Compound, Space group, System, Theory, Result
MoAl2Cu, Pmmm, -, LDA, density of states within about 0.2 eV of the Fermi level 0.547 states/eV per atom; mean Fermi velocity 5.098 10⁵ m/s
AgCuZn2, Pmm2, -, r2SCAN+rVV10, density of states within about 0.2 eV of the Fermi level 0.244 states/eV per atom; mean Fermi velocity 12.40 10⁵ m/s
Y2InCu3, P4mm, fixed Y2AgCu3 cell, HSE06, density of states within about 0.2 eV of the Fermi level 0.438 states/eV per atom
La3YBi4, Cmmm, -, PBEsol, density of states within about 0.2 eV of the Fermi level 0.151 states/eV per atom